HSE06 on r2SCAN geometries predicts that a Ga atom (bonded to 5 O; 3.43 Å from the defect) at an O vacancy (charge 0; the missing O was bonded to 3 In; nearest metals In at 1.9 Å, In at 2.0 Å, In at 2.1 Å, Zn at 2.9 Å and Ga at 3.4 Å) in non-crystalline InGaZnO4 formed by cooling at 3 kelvin per picosecond (remark: such values missed their lab check; a learned potential made the glass) has a ⁷¹Ga C_Q of -21.8 MHz.
LDA predicts that SrTiO3 (perovskite, 8 f.u. cell, 4 Ca in place of Sr) (one quasi-random cell, (111) film at 0% biaxial strain, space group P1, pseudocubic axes a ≤ b ≤ c) (remark: not checked against measurements; the perovskite cell's tilts and polarity may come from its cation order) has a mean octahedron–anion–octahedron bond angle of 159.8 degrees and a maximum deviation of the cell angles from 90° of 0.3 degrees.
LAK on r2SCAN geometries predicts that an In atom (with a share of the trapped electrons; neighbours O at 2.08, 2.09, 2.18 and 2.25 Å; nearest metal In at 3.03 Å; 5.25 Å from the defect) at interstitial H (charge -1; as a hydroxyl; nearest metals In at 2.6 Å, In at 2.6 Å, In at 2.8 Å, In at 2.9 Å and In at 3.0 Å) in a-In–Ga–Zn–O with cation ratio In:Ga:Zn = 10:1:1 (remark: such values missed their lab check, which had only other elements; a learned potential made the glass; it may ionize in a larger cell; metals trap two of the electrons, and in HSE06 such forms are almost never as stable as charge +1; includes a lasting rearrangement of the glass; the sign means little, as η is near 1) has a ¹¹⁵In quadrupolar coupling constant C_Q of 107 MHz and an electric field gradient asymmetry parameter of 0.84.
detailed balance with unit sticking on r2SCAN+rVV10//rev-vdW-DF2 gives SiH2Cl2 adsorbed on Ni-terminated δ-Ni2Si(100) (axes b < a < c) (remark: the same calculation in rev-vdW-DF2 missed its lab check on binding energies) a log10 of the desorption rate constant in s⁻¹ at 200 °C of -5.9, a log10 of the desorption rate constant in s⁻¹ at 300 °C of -2.0 and a log10 of the desorption rate constant in s⁻¹ at 400 °C of 0.7.